First-principles data

epitaxial Pd monolayer with the in-plane lattice constant of its W(110) substrate; r2SCAN+rVV10 (remark: the added element's arrangement is assumed); work function: 4.41 eV